DFT results

Crystal & Symmetry & Theory & Result \\
\hline
tetragonal intermetallic YUPt$_{6}$ & P4/mmm & DFT (r2SCAN) & crystal elongation from the Wulff construction 1; flatness of the equilibrium crystal shape 1; surface energy weighted by Wulff facet area fractions 1.72 J/m^2; E$_{form}$ (5 nm NP) -0.752 eV/atom; Wulff shape sphericity Ψ 0.94 \\
orthorhombic intermetallic YZr$_{2}$Ga & Cmcm & DFT (r2SCAN) & crystal elongation from the Wulff construction 1.03; flatness of the equilibrium crystal shape 1.49; Wulff area ratio A$_{hkl}$/A$_{total}$ for the dominant form 36 %; surface energy weighted by Wulff facet area fractions 1.24 J/m^2; E$_{form}$ (5 nm NP) -0.113 eV/atom; Wulff shape sphericity Ψ 0.89 \\
rhombohedral BiSb$_{3}$Te$_{6}$ & R3m & r2SCAN+D4 & crystal elongation from the Wulff construction 1 \\
La3Zn3Ga2 & Cmcm & r2SCAN+rVV10 & crystal elongation from the Wulff construction 1.08; flatness of the equilibrium crystal shape 1.146; surface energy weighted by Wulff facet area fractions 1.09 J/m^2; E$_{form}$ (5 nm NP) -0.323 eV/atom; Wulff shape sphericity Ψ 0.93 \\